DFT results

* Ir$_{2}$BeAl (space group No. 225), face: (1 0 0), rich: Ir: r2SCAN meta-GGA (100) surface energy for the lowest-energy termination under the most Ir-rich conditions 2.07 J m-2, work function of the most stable (100) termination in the Ir-rich limit 4.14 eV